Computed values

3C-SiC [F-43m, #216], Ni at the C position (NiC), q = +2, Ni displaced from the lattice site on relaxation, similar to a vacancy–interstitial complex / PBEsol (partly with r2SCAN force constants) + T-matrix (remark: not checked against measurements; the defect's scattering is probably a little low; a weak resonance can come from the cell's size; from a small supercell, whose images affect the defect strongly) / phonon-scattering resonance frequency f_res: 3.5 THz
magnesium oxide (MgO), Cu at an interstitial site (Cu_i), charge state +1 / r2SCAN + T-matrix (remark: not checked against measurements; the defect's scattering is probably a little low; a weak resonance can come from the cell's size; rough, as an atom is too loosely held to be harmonic) / phonon-scattering resonance frequency f_res: 1.1 THz
cubic diamond (C), substitutional Mo dopant (MoC), charge state +1, 1 unpaired electron / HSE06 (partly with r2SCAN force constants) + T-matrix (remark: not checked against measurements; leaves out scattering by the defect's spin or reorientation; rough, as its electronic state depends on the k-points) / phonon-scattering resonance frequency f_res: 3.1 THz
Si, substitutional Cl dopant (ClSi), charge state +1 / r2SCAN + T-matrix (remark: not checked against measurements; rough, as its electronic state depends on the k-points; rough, as an atom is too loosely held to be harmonic; its structure depends on the supercell's size) / phonon-scattering resonance frequency f_res: 2.0 THz
aluminum nitride (AlN), Ag at the Al position (AgAl), charge state -2 / r2SCAN + T-matrix (remark: not checked against measurements; the defect's scattering is probably a little low; a weak resonance can come from the cell's size) / phonon-scattering resonance frequency f_res: 2.5 THz